DFT results

formula  space group  system  functional  remark  result
TaVO4  I41md  -  Meep, on r2SCAN with the gap of HSE06  -  extinction ratio of the wire-grid polariser at a wavelength of 365 nm 10.6 dB; TM transmittance of the wire-grid polarizer at 365 nm 70 %
Cu2HgSiTe2Se2  Fmm2  temperature: 300  hybrid DFT (HSE06)  -  BTE-calculated κ_latt in the direction of easiest heat flow at 300 K (DFT-HSE06) 0.98 W/m-K; average isotopically pure lattice thermal conductivity at 300 K (BTE, HSE06) 0.91 W/m-K; HSE06-BTE ratio of four-phonon to total scattering for heat-conducting modes at T = 300 K 30.7 %; thermal-conductivity-weighted median phonon mean free path at 300 K from HSE06 BTE calculations 12.0 nm; κ_ph(300 K) along a from HSE06 Boltzmann transport calculations 0.98 W/m-K; lattice contribution to the thermal conductivity along b at 300 K (Boltzmann transport, HSE06 hybrid functional) 0.98 W/m-K
hexagonal Ti₄GaSn  P-6m2  -  r2SCAN+rVV10  the magnetic order is undecided  maximum on-site magnetic moment 0.34 Bohr magnetons; μ_0M_s 0.10 T; modulus of the electron spin polarization P(E_F) 36 %
orthorhombic ScInS₃  Cmc2₁  -  a learned potential, harmonic, on a structure that the potential relaxed and DFT didn't  -  frequency of the softest zone-centre optic mode with a machine-learning interatomic potential (negative when imaginary) -27 cm⁻¹; maximum phonon frequency at Γ from a machine-learned interatomic potential (no NAC) 359 cm⁻¹; minimum phonon frequency over cell-doubling q-points with a machine-learned interatomic potential (negative values denote imaginary frequencies) -32 cm⁻¹; MLIP minimum phonon frequency ω_min (negative if imaginary, otherwise 0) -32 cm⁻¹; highest phonon frequency from a machine-learned interatomic potential 421 cm⁻¹
monoclinic CaMgF₄  C2/c  -  an optimally tuned hybrid (PBE-based)  -  calculated difference between the minimum direct gap and the fundamental gap with the optimally tuned hybrid functional 0.03 eV; SR exact-exchange weight from optimal tuning 46.6 %; spread Ω of the Wannier function used in the optimal tuning 0.57 Å²
hexagonal ScAlCO  P6₃mc  -  DFT (r2SCAN)  -  ε_s 19.2
orthorhombic La₂CdGe₃  Pnma  -  DFT (r2SCAN)  -  calculated band-gap energy 0.00 eV
cubic TiNiZn₃  Pm-3m  -  DFT (r2SCAN)  -  average volume per atom 13.7 A^3/atom